Relaxed structures from a DFT study of Ti on Ge's site at the 90° Shockley partial in Ge (Fd-3m)

They can include metastable forms and reference structures, such as a clean host or a free molecule. Learned potentials proposed many of the starting structures, and made any amorphous part.

The defect in the dipole's cell (Ge575Ti), relaxed in r2SCAN:
576
Lattice="19.6666 -19.7399 -0.006 21.9507 19.7399 -0.0039 0 0 16.0607" pbc="T T T"
Ge 24.108 -13.557 0.04
Ge 19.503 -12.733 0.039
Ge 26.374 -12.687 0.028
Ge 12.457 -10.281 0.034
Ge 19.466 -10.271 -0.006
Ge 14.796 -9.447 -0.001
Ge 32.11 3.52 0.045
Ge 32.081 6.047 0.031
Ge 34.412 6.954 0.049
Ge 27.414 9.455 -0.007
Ge 29.751 10.294 0.032
Ge 15.836 12.702 0.033
Ge 22.711 12.746 0.04
Ge 18.105 13.566 0.045
Ge 25.023 13.568 0.049
Ge 21.943 -16.854 0.106
Ge 17.317 -16.013 0.106
Ge 17.193 -13.554 0.052
Ge 7.798 -6.942 0.056
Ge 10.13 -6.039 0.051
Ge 10.118 -3.516 0.073
Ge 33.168 -3.028 0.119
Ge 5.275 -2.868 0.117
Ge 36.972 2.879 0.13
Ge 9.04 3.03 0.115
Ge 4.544 3.73 0.103
Ge 18.007 16.017 0.107
Ge 24.92 16.029 0.097
Ge 20.276 16.864 0.109
Ge 39.638 -0.414 0.205
Ge 2.588 0.424 0.208
Ge 4.942 -0.408 0.272
Ge 37.287 0.416 0.275
Ge 9.485 0.652 0.549
Ge 32.721 -0.656 0.567
Ge 30.338 -0.655 1.484
Ge 11.86 0.669 1.49
Ge 16.442 -0.413 1.761
Ge 23.396 -0.403 1.82
Ge 18.802 0.415 1.822
Ge 25.757 0.425 1.756
Ge 29.776 -10.223 1.934
Ge 32.088 -7.088 1.93
Ge 25.229 -6.986 1.937
Ge 20.664 -6.161 1.94
Ge 27.529 -6.182 1.913
Ge 20.773 -3.699 1.896
Ge 27.585 -3.743 1.871
Ge 13.727 -3.628 1.897
Ge 29.898 -3.037 1.858
Ge 16.129 -2.862 1.889
Ge 23.106 -2.856 1.884
Ge 19.094 2.868 1.885
Ge 26.075 2.874 1.881
Ge 12.305 3.05 1.861
Ge 28.481 3.639 1.879
Ge 21.426 3.711 1.895
Ge 14.617 3.757 1.873
Ge 28.546 6.123 1.949
Ge 14.677 6.196 1.916
Ge 21.541 6.173 1.937
Ge 16.977 7.001 1.938
Ge 23.873 6.998 1.946
Ge 10.122 7.103 1.935
Ge 12.433 10.238 1.939
Ge 22.96 -12.729 2.041
Ge 15.973 -10.27 2.011
Ge 22.92 -10.273 1.993
Ge 18.302 -9.452 1.996
Ge 11.289 -9.422 2.042
Ge 25.21 -9.431 1.979
Ge 18.334 -6.987 1.951
Ge 11.303 -6.912 2.045
Ge 34.36 -6.248 2.044
Ge 13.662 -6.114 1.958
Ge 7.852 6.258 2.047
Ge 30.907 6.916 2.03
Ge 16.999 9.446 1.983
Ge 30.921 9.429 2.037
Ge 23.907 9.464 1.994
Ge 19.29 10.286 1.995
Ge 26.237 10.28 2.006
Ge 19.253 12.741 2.046
Ge 26.212 12.753 2.05
Ge 18.496 -16.847 2.121
Ge 20.784 -16.015 2.107
Ge 13.673 -13.585 2.067
Ge 20.668 -13.559 2.054
Ge 15.999 -12.744 2.052
Ge 6.586 -6.144 2.069
Ge 34.3 -3.818 2.113
Ge 6.506 -3.669 2.11
Ge 36.522 -2.886 2.117
Ge 8.825 -2.767 2.12
Ge 33.388 2.777 2.117
Ge 5.692 2.897 2.121
Ge 35.709 3.679 2.105
Ge 7.912 3.827 2.111
Ge 21.546 13.571 2.055
Ge 21.439 16.028 2.108
Ge 23.73 16.858 2.114
Ge 1.477 -0.418 2.211
Ge 40.748 0.429 2.205
Ge 36.165 -0.434 2.303
Ge 6.051 0.445 2.303
Ge 8.431 -0.324 2.487
Ge 33.784 0.336 2.492
Ge 12.925 -0.31 3.573
Ge 29.277 0.322 3.569
Ge 26.877 -0.414 3.739
Ge 15.322 0.427 3.743
Ge 19.922 -0.418 3.835
Ge 22.275 0.429 3.833
Ge 28.631 -9.441 3.944
Ge 28.631 -7.023 3.925
Ge 30.946 -6.32 3.925
Ge 24.116 -6.145 3.939
Ge 30.948 -3.918 3.892
Ge 17.279 -3.697 3.903
Ge 24.217 -3.686 3.895
Ge 19.639 -2.872 3.899
Ge 26.536 -2.86 3.87
Ge 12.556 -2.76 3.896
Ge 29.645 2.773 3.886
Ge 15.665 2.873 3.872
Ge 22.561 2.884 3.896
Ge 17.982 3.699 3.894
Ge 24.923 3.709 3.895
Ge 11.258 3.934 3.895
Ge 18.09 6.158 3.94
Ge 25.028 6.175 3.948
Ge 11.262 6.336 3.93
Ge 13.577 7.038 3.929
Ge 20.4 6.997 3.95
Ge 13.579 9.457 3.949
Ge 26.375 -12.687 4.043
Ge 12.456 -10.282 4.05
Ge 19.465 -10.273 4.009
Ge 26.341 -10.253 3.991
Ge 14.795 -9.448 4.014
Ge 21.776 -9.444 3.995
Ge 14.824 -6.963 3.97
Ge 21.805 -6.984 3.952
Ge 17.177 -6.164 3.953
Ge 27.383 6.973 3.962
Ge 20.433 9.457 3.996
Ge 27.414 9.457 4.009
Ge 15.869 10.267 3.997
Ge 22.744 10.285 4.007
Ge 29.753 10.29 4.043
Ge 21.948 -16.854 4.12
Ge 17.294 -16.018 4.114
Ge 17.189 -13.556 4.066
Ge 24.109 -13.556 4.055
Ge 19.501 -12.735 4.054
Ge 7.799 -6.945 4.07
Ge 10.13 -6.04 4.065
Ge 10.118 -3.517 4.087
Ge 33.167 -3.015 4.13
Ge 5.276 -2.867 4.132
Ge 36.937 2.879 4.13
Ge 9.04 3.03 4.131
Ge 32.086 3.53 4.082
Ge 4.547 3.731 4.119
Ge 32.077 6.052 4.057
Ge 34.411 6.953 4.066
Ge 15.837 12.7 4.052
Ge 22.711 12.746 4.055
Ge 18.104 13.571 4.06
Ge 25.023 13.567 4.064
Ge 18.003 16.024 4.12
Ge 24.92 16.029 4.112
Ge 20.273 16.866 4.123
Ge 39.628 -0.412 4.217
Ge 2.59 0.424 4.223
Ge 4.943 -0.407 4.287
Ge 37.272 0.419 4.288
Ge 32.723 -0.637 4.57
Ge 9.486 0.652 4.565
Ge 30.343 -0.655 5.503
Ge 11.861 0.669 5.506
Ge 16.441 -0.413 5.774
Ge 23.394 -0.404 5.833
Ge 18.8 0.415 5.835
Ge 25.755 0.425 5.771
Ge 29.777 -10.222 5.949
Ge 32.088 -7.086 5.945
Ge 27.53 -6.182 5.928
Ge 20.772 -3.699 5.91
Ge 27.586 -3.743 5.887
Ge 13.727 -3.628 5.912
Ge 29.899 -3.036 5.874
Ge 16.129 -2.863 5.904
Ge 23.105 -2.856 5.898
Ge 19.091 2.867 5.896
Ge 26.068 2.874 5.898
Ge 12.306 3.05 5.877
Ge 28.474 3.639 5.903
Ge 21.421 3.711 5.904
Ge 14.618 3.757 5.889
Ge 14.678 6.196 5.932
Ge 15.972 -10.27 6.026
Ge 22.92 -10.273 6.008
Ge 18.302 -9.452 6.011
Ge 25.21 -9.431 5.994
Ge 18.334 -6.987 5.966
Ge 25.229 -6.986 5.952
Ge 20.664 -6.161 5.954
Ge 13.662 -6.113 5.973
Ge 28.543 6.124 5.967
Ge 21.54 6.173 5.952
Ge 16.978 7 5.954
Ge 23.871 6.999 5.96
Ge 10.122 7.103 5.95
Ge 17 9.445 5.999
Ge 23.906 9.464 6.008
Ge 12.433 10.239 5.955
Ge 19.29 10.288 6.01
Ge 26.236 10.28 6.022
Ge 18.493 -16.847 6.125
Ge 20.781 -16.016 6.116
Ge 13.672 -13.583 6.085
Ge 20.668 -13.56 6.067
Ge 15.998 -12.743 6.068
Ge 22.96 -12.729 6.056
Ge 11.289 -9.422 6.058
Ge 11.303 -6.911 6.06
Ge 34.358 -6.241 6.058
Ge 6.586 -6.142 6.082
Ge 34.296 -3.809 6.128
Ge 6.506 -3.668 6.124
Ge 36.519 -2.881 6.133
Ge 8.825 -2.767 6.135
Ge 33.383 2.78 6.136
Ge 5.692 2.897 6.137
Ge 35.705 3.683 6.124
Ge 7.913 3.827 6.127
Ge 7.852 6.258 6.062
Ge 30.903 6.923 6.052
Ge 30.919 9.434 6.053
Ge 19.253 12.744 6.061
Ge 26.212 12.754 6.065
Ge 21.546 13.572 6.069
Ge 21.438 16.029 6.121
Ge 23.729 16.858 6.128
Ge 1.474 -0.418 6.223
Ge 40.744 0.429 6.217
Ge 36.159 -0.43 6.321
Ge 6.052 0.445 6.318
Ge 8.431 -0.324 6.502
Ge 33.776 0.339 6.509
Ge 12.926 -0.31 7.588
Ge 29.272 0.323 7.584
Ge 19.918 -0.419 7.848
Ge 26.872 -0.416 7.754
Ge 15.323 0.426 7.758
Ge 22.269 0.427 7.845
Ge 28.632 -7.021 7.94
Ge 30.948 -6.317 7.941
Ge 30.951 -3.915 7.907
Ge 17.278 -3.697 7.917
Ge 24.215 -3.687 7.91
Ge 19.637 -2.873 7.913
Ge 26.533 -2.862 7.885
Ge 12.557 -2.76 7.911
Ge 29.635 2.773 7.91
Ge 15.667 2.872 7.888
Ge 22.547 2.882 7.906
Ge 17.985 3.698 7.91
Ge 24.901 3.71 7.9
Ge 11.258 3.934 7.91
Ge 11.263 6.336 7.946
Ge 13.577 7.038 7.944
Ge 19.466 -10.272 8.023
Ge 26.341 -10.253 8.006
Ge 14.795 -9.446 8.029
Ge 21.776 -9.444 8.01
Ge 28.631 -9.44 7.958
Ge 14.824 -6.962 7.985
Ge 21.805 -6.984 7.967
Ge 17.177 -6.164 7.968
Ge 24.115 -6.146 7.954
Ge 18.09 6.157 7.956
Ge 25.025 6.175 7.962
Ge 20.4 6.996 7.965
Ge 27.382 6.971 7.981
Ge 13.579 9.458 7.964
Ge 20.433 9.457 8.011
Ge 27.412 9.457 8.025
Ge 15.869 10.269 8.011
Ge 22.745 10.284 8.022
Ge 21.943 -16.854 8.134
Ge 17.311 -16.014 8.123
Ge 17.192 -13.554 8.08
Ge 24.108 -13.557 8.07
Ge 19.503 -12.733 8.069
Ge 26.374 -12.686 8.058
Ge 12.456 -10.28 8.066
Ge 7.796 -6.939 8.084
Ge 10.13 -6.039 8.08
Ge 10.118 -3.517 8.102
Ge 33.168 -3.004 8.148
Ge 5.275 -2.868 8.147
Ge 36.962 2.88 8.13
Ge 9.041 3.03 8.146
Ge 32.081 3.539 8.104
Ge 4.544 3.73 8.133
Ge 32.073 6.061 8.078
Ge 34.41 6.956 8.084
Ge 29.748 10.298 8.055
Ge 15.836 12.703 8.065
Ge 22.711 12.746 8.07
Ge 18.103 13.572 8.075
Ge 25.023 13.568 8.079
Ge 18.002 16.026 8.135
Ge 24.92 16.029 8.127
Ge 20.273 16.866 8.138
Ge 39.63 -0.412 8.231
Ge 2.587 0.424 8.237
Ge 4.941 -0.408 8.302
Ge 37.277 0.42 8.302
Ge 32.711 -0.623 8.592
Ge 9.486 0.652 8.58
Ge 30.324 -0.657 9.525
Ge 11.861 0.669 9.521
Ge 16.443 -0.413 9.79
Ge 23.384 -0.408 9.846
Ge 25.74 0.418 9.784
Ge 27.528 -6.185 9.943
Ge 20.769 -3.7 9.925
Ge 27.581 -3.747 9.901
Ge 13.727 -3.627 9.927
Ge 29.894 -3.041 9.889
Ge 16.13 -2.862 9.919
Ge 23.1 -2.86 9.913
Ge 18.802 0.415 9.852
Ge 19.094 2.867 9.914
Ge 26.031 2.87 9.898
Ge 12.307 3.05 9.892
Ge 28.42 3.626 9.908
Ge 21.425 3.71 9.923
Ge 14.619 3.757 9.904
Ge 14.678 6.196 9.947
Ge 15.975 -10.267 10.041
Ge 22.919 -10.274 10.023
Ge 29.776 -10.222 9.964
Ge 18.304 -9.451 10.026
Ge 25.209 -9.433 10.009
Ge 32.087 -7.086 9.961
Ge 18.334 -6.986 9.981
Ge 25.227 -6.988 9.967
Ge 20.663 -6.162 9.969
Ge 13.662 -6.112 9.988
Ge 28.541 6.116 9.984
Ge 21.54 6.172 9.968
Ge 16.978 7 9.969
Ge 23.87 6.998 9.977
Ge 10.122 7.104 9.965
Ge 16.999 9.445 10.013
Ge 23.906 9.463 10.024
Ge 12.433 10.24 9.97
Ge 19.291 10.287 10.024
Ge 26.236 10.281 10.037
Ge 18.491 -16.847 10.143
Ge 20.78 -16.016 10.133
Ge 13.678 -13.577 10.102
Ge 20.667 -13.56 10.083
Ge 16.004 -12.74 10.083
Ge 22.96 -12.73 10.071
Ge 11.288 -9.419 10.073
Ge 11.303 -6.91 10.075
Ge 34.358 -6.241 10.072
Ge 6.586 -6.143 10.099
Ge 34.295 -3.809 10.141
Ge 6.506 -3.668 10.14
Ge 36.518 -2.882 10.149
Ge 33.438 2.813 10.144
Ge 35.752 3.687 10.124
Ge 7.912 3.827 10.142
Ge 7.852 6.258 10.077
Ge 30.899 6.943 10.07
Ge 30.912 9.447 10.064
Ge 19.253 12.742 10.074
Ge 26.212 12.754 10.08
Ge 21.546 13.572 10.084
Ge 21.439 16.028 10.136
Ge 23.73 16.858 10.143
Ge 8.825 -2.767 10.15
Ge 1.474 -0.417 10.238
Ge 40.744 0.429 10.231
Ge 5.691 2.897 10.151
Ge 36.167 -0.426 10.338
Ge 6.051 0.445 10.333
Ge 8.43 -0.324 10.517
Ge 33.787 0.356 10.521
Ge 12.926 -0.31 11.604
Ge 29.22 0.29 11.6
Ge 26.841 -0.442 11.767
Ge 15.324 0.427 11.774
Ge 30.947 -3.916 11.924
Ge 17.28 -3.695 11.934
Ge 24.205 -3.696 11.925
Ge 19.639 -2.872 11.93
Ge 26.52 -2.879 11.9
Ge 12.557 -2.76 11.927
Ge 19.921 -0.418 11.866
Ge 22.272 0.427 11.864
Ge 29.587 2.725 11.875
Ge 15.667 2.873 11.903
Ge 22.555 2.882 11.928
Ge 17.985 3.698 11.926
Ge 24.914 3.708 11.928
Ge 11.258 3.934 11.925
Ge 19.465 -10.274 12.039
Ge 26.34 -10.253 12.022
Ge 14.804 -9.438 12.044
Ge 21.775 -9.447 12.026
Ge 28.63 -9.441 11.974
Ge 14.828 -6.956 12.001
Ge 21.802 -6.988 11.982
Ge 28.631 -7.022 11.956
Ge 30.945 -6.318 11.957
Ge 17.18 -6.16 11.984
Ge 24.11 -6.152 11.97
Ge 18.09 6.158 11.971
Ge 25.026 6.174 11.979
Ge 11.262 6.336 11.96
Ge 13.577 7.038 11.959
Ge 20.401 6.996 11.981
Ge 27.38 6.973 11.993
Ge 13.579 9.457 11.979
Ge 20.433 9.457 12.026
Ge 27.412 9.457 12.04
Ge 15.869 10.268 12.026
Ge 22.745 10.284 12.037
Ge 21.943 -16.854 12.149
Ge 17.304 -16.018 12.144
Ge 17.192 -13.557 12.097
Ge 24.108 -13.557 12.086
Ge 19.502 -12.735 12.085
Ge 26.374 -12.687 12.073
Ge 12.467 -10.264 12.081
Ge 7.798 -6.941 12.101
Ge 10.13 -6.039 12.096
Ge 10.118 -3.516 12.118
Ge 4.544 3.73 12.148
Ge 32.096 6.065 12.07
Ge 34.419 6.978 12.097
Ge 29.75 10.296 12.076
Ge 15.836 12.703 12.079
Ge 22.711 12.746 12.085
Ge 18.104 13.569 12.088
Ge 25.023 13.568 12.094
Ge 18.006 16.022 12.147
Ge 24.92 16.029 12.142
Ge 33.163 -3.006 12.157
Ge 5.275 -2.868 12.162
Ge 39.633 -0.413 12.247
Ge 36.952 2.881 12.168
Ge 9.04 3.03 12.161
Ti 32.053 3.485 12.155
Ge 20.276 16.866 12.153
Ge 4.941 -0.408 12.317
Ge 2.587 0.424 12.252
Ge 37.28 0.42 12.321
Ge 32.73 -0.622 12.607
Ge 9.486 0.652 12.595
Ge 30.337 -0.644 13.533
Ge 11.861 0.669 13.536
Ge 16.443 -0.413 13.806
Ge 25.747 0.42 13.803
Ge 20.77 -3.7 13.942
Ge 27.586 -3.742 13.918
Ge 13.728 -3.627 13.943
Ge 29.899 -3.029 13.905
Ge 16.13 -2.862 13.935
Ge 23.102 -2.858 13.93
Ge 23.389 -0.406 13.867
Ge 18.802 0.415 13.868
Ge 19.094 2.868 13.931
Ge 26.056 2.87 13.932
Ge 12.306 3.05 13.907
Ge 28.46 3.629 13.912
Ge 21.426 3.71 13.94
Ge 14.619 3.757 13.919
Ge 22.919 -10.274 14.039
Ge 29.776 -10.223 13.979
Ge 18.303 -9.452 14.042
Ge 25.21 -9.431 14.025
Ge 32.087 -7.087 13.975
Ge 18.334 -6.987 13.997
Ge 25.229 -6.987 13.982
Ge 20.663 -6.162 13.985
Ge 27.529 -6.182 13.959
Ge 13.663 -6.112 14.005
Ge 28.549 6.118 13.989
Ge 14.678 6.196 13.962
Ge 21.541 6.172 13.984
Ge 16.978 7 13.984
Ge 23.871 6.998 13.992
Ge 10.121 7.103 13.98
Ge 16.999 9.445 14.028
Ge 23.906 9.463 14.04
Ge 12.433 10.239 13.984
Ge 19.291 10.287 14.039
Ge 20.781 -16.016 14.149
Ge 13.675 -13.586 14.114
Ge 20.668 -13.56 14.099
Ge 16.001 -12.744 14.097
Ge 22.96 -12.729 14.087
Ge 15.974 -10.27 14.057
Ge 11.29 -9.418 14.09
Ge 11.303 -6.909 14.091
Ge 34.357 -6.241 14.086
Ge 6.586 -6.143 14.115
Ge 7.851 6.258 14.092
Ge 30.911 6.932 14.07
Ge 30.918 9.441 14.086
Ge 26.236 10.281 14.052
Ge 19.253 12.742 14.09
Ge 26.212 12.754 14.096
Ge 21.546 13.571 14.1
Ge 18.492 -16.847 14.162
Ge 34.297 -3.809 14.151
Ge 6.506 -3.669 14.156
Ge 36.528 -2.897 14.164
Ge 8.825 -2.767 14.166
Ge 40.745 0.429 14.248
Ge 33.465 2.713 14.165
Ge 5.69 2.897 14.167
Ge 35.746 3.677 14.18
Ge 7.911 3.827 14.157
Ge 21.439 16.028 14.152
Ge 23.73 16.858 14.159
Ge 1.475 -0.418 14.254
Ge 6.051 0.445 14.348
Ge 36.184 -0.45 14.355
Ge 8.43 -0.324 14.532
Ge 33.811 0.297 14.567
Ge 12.926 -0.31 15.619
Ge 29.273 0.329 15.613
Ge 26.875 -0.413 15.784
Ge 15.324 0.427 15.789
Ge 30.946 -3.921 15.937
Ge 17.279 -3.697 15.949
Ge 24.217 -3.686 15.941
Ge 19.638 -2.873 15.946
Ge 26.535 -2.859 15.916
Ge 12.557 -2.76 15.942
Ge 19.921 -0.418 15.882
Ge 22.272 0.428 15.881
Ge 29.651 2.779 15.917
Ge 15.667 2.873 15.919
Ge 22.557 2.883 15.944
Ge 17.984 3.699 15.942
Ge 24.916 3.708 15.946
Ge 11.257 3.934 15.94
Ge 26.34 -10.254 16.037
Ge 21.777 -9.444 16.041
Ge 28.63 -9.442 15.989
Ge 14.825 -6.963 16.016
Ge 21.806 -6.984 15.998
Ge 28.63 -7.024 15.971
Ge 30.945 -6.322 15.971
Ge 17.178 -6.164 15.999
Ge 24.116 -6.145 15.985
Ge 18.09 6.158 15.986
Ge 25.029 6.174 15.993
Ge 11.262 6.336 15.976
Ge 13.577 7.038 15.974
Ge 20.4 6.997 15.996
Ge 27.387 6.969 16.003
Ge 13.579 9.457 15.994
Ge 20.433 9.458 16.042
Ge 15.869 10.268 16.04
Ge 22.744 10.284 16.053
